Computed values

When tetragonal Ta3P (tantalum phosphide) (P4_2/nbc, No. 133) is calculated with rev-vdW-DF2 (remark: not checked against measurements), the enthalpy of formation at 298 K from solid Ta and black phosphorus (harmonic approximation) is -0.600 eV atom⁻¹.